Task: estimate the PBEsol on r2SCAN geometries result for an additional gold atom in the amorphous TaB2 matrix (relaxed from the largest voids, mean over sites) (remark: not checked against measurements; a learned potential made the glass).
Answer: E_sol vs. bulk Au 1.76 eV

Task: estimate the DFT-r2SCAN result for a substitutional Ti impurity at the Os site (Ti_Os) in OsAl [Pm-3m] (remark: not checked against measurements).
Answer: defect formation energy of dissolved Ti, chemical potentials fixed by bulk Ti and bulk Os -0.26 eV

Task: estimate the PBEsol on r2SCAN geometries result for a substitutional Mn impurity at the Zr site (Mn_Zr) in ZrB2 (zirconium boride) [P6/mmm] (remark: not checked against measurements; may not be converged with the cell's size).
Answer: defect formation energy of dissolved Mn, chemical potentials fixed by bulk Mn and bulk Zr 3.70 eV

Q: What does RPBE on r2SCAN geometries give for Pd on Ru's site in RuTi [Pm-3m] (remark: not checked against measurements)?
A: The defect formation energy of dissolved Pd, chemical potentials fixed by bulk Pd and bulk Ru is 0.79 eV.

Q: What does r2SCAN+rVV10 on rescaled r2SCAN geometries give for Br trapped at a vacancy of Al in Ni2Al3 [P-3m1] (the lowest of the inequivalent Al sites, Br next to 5 Ni and 3 Al, including the vacancy's formation, Br taken from Br2 gas, removed Al referred to the pure element) (remark: not checked against measurements)?
A: The heat of solution without zero-point correction is 3.05 eV and the solution energy including r2SCAN zero-point energy is 3.06 eV.

Q: What does RPBE on rescaled r2SCAN geometries give for B trapped at a vacancy in Nb [Im-3m] (B next to 11 Nb, including the vacancy's formation, B taken from α-rhombohedral B) (remark: not checked against measurements)?
A: The heat of solution without zero-point correction is 1.46 eV.

Task: estimate the RPBE on r2SCAN geometries result for Na replacing Sc in ScAl [Pm-3m, no. 221] (remark: not checked against measurements).
Answer: defect formation energy of dissolved Na, chemical potentials fixed by bulk Na and bulk Sc 1.47 eV

Q: What does r2SCAN+rVV10 on r2SCAN geometries give for an isolated Rh atom dissolved interstitially in an amorphous Si-rich SiN:H dielectric (H atomic fraction 13%) (charge +3, Fermi level at mid-gap, mean over cells' lowest sites) (remark: not checked against measurements; the glass is a bond-switching model)?
A: The E_sol vs. bulk Rh is 4.45 eV and the solution energy (atomic Rh reference) is -1.34 eV.

Q: What does DFT-r2SCAN give for Fe on Si's site in IrSi [Pnma] (rich limits set by the pure elements or spontaneous vacancies, ignoring other compounds) (remark: not checked against measurements)?
A: The Fe impurity formation energy in the Ir-rich limit, referenced to bulk Fe is 0.89 eV and the Fe impurity formation energy in the Si-rich limit, referenced to bulk Fe is 2.36 eV.

Task: estimate the HSE06 on r2SCAN geometries result for an additional ruthenium atom in the amorphous Y2O3 matrix (charge -1, Fermi level at mid-gap, mean over cells' lowest sites) (remark: not checked against measurements; a learned potential made the glass; charge or spin leaves the guest in some cells; an electronic state is unsure; the glass settled further in some cells).
Answer: solution energy (atomic Ru reference) -0.49 eV

Task: estimate the DFT-r2SCAN result for an extra Fe atom in amorphous Si3N4 (charge +2, Fermi level at mid-gap, mean over cells' lowest sites) (remark: not checked against measurements; a learned potential made the glass; the guest binds to a flaw of the glass in some cells).
Answer: E_sol vs. bulk Fe 2.06 eV and solution energy (atomic Fe reference) -2.57 eV

Task: estimate the RPBE on r2SCAN geometries result for a substitutional Cd impurity at the N site (Cd_N) in Ta2N (tantalum heminitride) [P-31m] (the lowest of the inequivalent sites, rich limits set by the pure elements or spontaneous vacancies, ignoring other compounds) (remark: not checked against measurements).
Answer: Cd impurity formation energy in the Ta-rich limit, referenced to bulk Cd 7.24 eV and Cd impurity formation energy in the N-rich limit, referenced to bulk Cd 9.59 eV

Q: What does PBEsol on r2SCAN geometries give for an additional molybdenum atom in the amorphous ZrO2 matrix (charge +4, Fermi level at mid-gap, mean over cells' lowest sites) (remark: not checked against measurements; a learned potential made the glass)?
A: The E_sol vs. bulk Mo is -0.24 eV and the solution energy (atomic Mo reference) is -7.36 eV.

Q: What does DFT-r2SCAN give for Bi on Al's site in Al [Fm-3m] (remark: not checked against measurements)?
A: The Bi defect formation energy (reference: elemental bulk Bi) is 2.17 eV.

Q: What does DFT-r2SCAN give for Sc on Rh's site in RhSi [Pnma] (rich limits set by the pure elements or spontaneous vacancies, ignoring other compounds) (remark: not checked against measurements)?
A: The Sc impurity formation energy in the Rh-rich limit, referenced to bulk Sc is 1.28 eV and the Sc impurity formation energy in the Si-rich limit, referenced to bulk Sc is -0.41 eV.

Q: What does HSE06 on r2SCAN geometries give for an additional sodium atom in the amorphous GeS2 matrix (charge +1, Fermi level at mid-gap, mean over cells' lowest sites) (remark: not checked against measurements; a learned potential made the glass; the guest binds to a flaw of the glass in some cells; the glass settled further in some cells)?
A: The solution energy (atomic Na reference) is -2.83 eV.